RPBE//rev-vdW-DF2 run on reaction Ru(C2H5)Cp(CO)2* → Ru(C2H4)Cp(CO)2* + H* on Ru(10-15) precovered with 8.9 O per nm², A = 1.69 nm² (remark: the layer has a lower arrangement that the search missed; the layer rearranges into a higher form than its reference, and a lower one may exist; the search may have missed a lower arrangement of the layer; further bonds break past the saddle) finished: ETS − E(gas-phase reactant) = 1.89 eV
optB88-vdW//rev-vdW-DF2 run on dissociation of adsorbed Ir(CH2CHCH2)(CO)3 to adsorbed Ir(CO)3 and CH2CHCH2 on the Ir(211) surface with NH preadsorbed at a coverage of 7.7 nm⁻², A = 1.82 nm² (remark: the same calculation in rev-vdW-DF2 missed its lab check on clean surfaces' barriers; the barrier may be far too high, as the path may not begin at the reactant's lowest pose) finished: ETS − E(gas-phase reactant) = -1.80 eV, coverage-induced shift of the transition-state energy from its clean-surface value, both relative to the gas phase = 1.81 eV